## gallium-doped Al$_{0.75}$Sc$_{0.25}$N, hexagonal BN-like polymorph with planarity enforced, 16.7% cation-site doping, clamped to the wurtzite phase's (0001) plane at +1% biaxial strain, one quasi-random Al28Sc12Ga8N48 cell
r2SCAN+rVV10 results
ECN of N: 3.6
d$_{mean}$(N), bond length: 1.909 Å

## SiHMe3 adsorbed on Si(100)-(2×1), with one Cl on each dimer atom, coverage 0.85 per nm², intact
rev-vdW-DF2//r2SCAN+rVV10 results
remark: not checked against measurements
ΔE$_{ads}$ (negative means binding): -0.26 eV

## gas-phase reaction InMe2(OiPr) + H2O → InMe2(OH) + iPrOH
transition-state theory on r2SCAN-D4//PBE0-D3(BJ) results
remark: not checked against measurements; the saddle lies below the separated products; the reactants first form a complex; the barrier from the reactants' complex may be much higher; at the collision or kT/h limit
log10 k$_{eff}$ (s⁻¹) per molecule at 100 Pa co-reactant pressure and 300 °C: 6.9
log10 k$_{eff}$ (s⁻¹) per molecule at 100 Pa co-reactant pressure and 400 °C: 6.9

## clean Mo(110), reaction Mo(PhEt)2 → C16H19Mo* + H* (by C-H scission; Mo(PhEt)2 = bis(ethylbenzene)molybdenum) at a full inhibitor layer of butanethiol (bound by BuSH → C4H9S* + ½ H2; 5.9 per nm²), 1.54 nm² cell
optB88-vdW//r2SCAN+rVV10 results
remark: not checked against measurements; from a constrained structure, not a true saddle; the inhibitors move aside, over an unknown barrier
activation barrier relative to the adsorbed state: 4.77 eV

## Cl at the Σ13 (510)[001] symmetric tilt grain boundary in fcc Cu, substituting for Cu, 3.07 solute atoms per nm²
PBEsol + Landauer transport results
remark: the same calculation in r2SCAN missed its lab check on pure metals' clean boundaries; may not be converged
increase in resistance-area product over the clean boundary: 0.41 fΩ m²
specific resistance: 0.521 fΩ m²
average electron reflection coefficient: 37.1 %
Landauer conductance divided by cross-sectional area: 0.7122 ×10¹⁵ S/m²

## gas-phase dissociative electron attachment e⁻ + TiCl3(OiPr) → TiCl2(OiPr) + Cl⁻
ωB97M-V//ωB97X-D3(BJ) results
remark: not checked against measurements
thermodynamic energy threshold E$_{thr}$ at 0 K: 0.23 eV

## antiparallel bilayer of WSi2N4 midway between AbBcBbA BaAcAaB and AbBcBbA CbBaBbC stacking, sites lettered from the bottom, anions in capitals
optB86b-vdW results
remark: not checked against measurements; sensitive to the choice of valence shells
energy relative to AbBcBbA BaAcAaB stacking: 32.38 meV per unit cell
interlayer distance between facing atomic planes: 3.081 Å

## rutile SnO$_{2}$, Mg-for-Sn substitution (MgSn), charge +1, spin 3/2, about Cs symmetry
DD-PBE0 on HSE06 geometries results
remark: a lower, rearranged state exists; the ground state is unsure
total magnesium spin population: -0.01 electrons
total oxygen spin population: 3.06 electrons
total tin spin population: -0.04 electrons

## amorphous In-Ga-Zn oxide (In:Ga:Zn = 2:2:1), Ga atom (bonded to 4 O at 1.85 to 1.90 Å) (the higher in coupling of 2 such), defect-free, quenched sample 7
r2SCAN results
remark: such values missed their lab check; a learned potential made the glass
quadrupole interaction constant C_Q of the ⁷¹Ga nucleus: 13.6 MHz
quadrupolar asymmetry parameter η$_{Q}$: 0.32

## isolated neutral La–La atom pair, lowest electronic state found, relative to the separate atoms
scalar-relativistic r2SCAN results
remark: not checked against measurements
interatomic potential energy U(r) at r = 0.8 Å: 777.8 eV
interatomic potential energy U(r) at r = 0.9 Å: 493.6 eV
interatomic potential energy U(r) at r = 1 Å: 326.2 eV
interatomic potential energy U(r) at r = 1.1 Å: 223.4 eV

## the gas-phase dissociation CF3OCH3⁻ (in loosely held pieces) → CF3O⁻ + CH3, parent molecule: methyl trifluoromethyl ether
ωB97M-V//ωB97X-D3(BJ) results
remark: not checked against measurements
dissociation energy D_0: 0.13 eV

## rutile TiO$_{2}$ with 2 Ti replaced by Al and 1 oxygen vacancy in a supercell of 8 formula units, lowest arrangement found, (101) film at +1% biaxial strain, space group P1, the ideal rutile cell's axes, single domain at 0 K and fixed strain
r2SCAN+rVV10 with PBEsol's Born charges and ε∞ results
remark: this method missed its lab check; r2SCAN+rVV10 missed a lab check of how strain shifts anatase's soft mode; undoped rutile TiO2 comes out much too soft
out-of-plane ΔP at 1 MV/cm (softer polarity): 5.29 μC/cm²
energy-storage density W at 1 MV/cm normal to the film in the softer sense: 2.62 J/cm³

## (101)-oriented α-cristobalite SiO$_{2}$ with a starting surface fluorine density of 4.9 atoms/nm² and HF then adsorbed to 2.5 molecules/nm², removal of one surface atom as SiF4(g), 1.63 nm² cell
rev-vdW-DF2//r2SCAN+rVV10 results
remark: not checked against measurements; a rebuilt layer, which a real surface needn't reach; an upper bound
ΔE$_{removal}$ at the most favorable site found, with any ligands drawn from the surface: 5.20 eV

## Si$_{3}$N$_{4}$ in non-crystalline form, reaction Si-N + H2 → Si-H + H-N of one molecule with one Si-N bond, at the bond with the lowest transition state found
rev-vdW-DF2 on r2SCAN+rVV10 geometries results
remark: barely checked against measurements; a learned potential made the glass; probably about 0.2 eV too low, to judge by coupled cluster on molecules
activation energy relative to the molecule's lowest-energy state next to the bond: 0.69 eV

## surface reaction MoF$_{5}$* + H* → MoF$_{4}$* + HF* on the Si-terminated Mo$_{3}$Si(110) surface
rev-vdW-DF2 results
remark: this method puts whole depositions too far uphill; a bond is so stretched that an adsorbate may be little more than its pieces
Δ$_{r}$E for separately adsorbed species: 0.32 eV

## CuAu-I ordered InGaAs$_{2}$ in P-4m2, interstitial As (As$_{i}$), In and Ga in alternate (001) planes (the real alloy is mostly random), charge +1, atom: As with 1 Ga at 2.33 Å and 2 As at 2.44 Å, part of the defect
PBEsol ΔSCF on r2SCAN geometries results
remark: such values missed their lab check; one k-point can split like atoms by about 0.3 eV
ΔE$_{B}$(As 3d) relative to the perfect crystal: 0.55 eV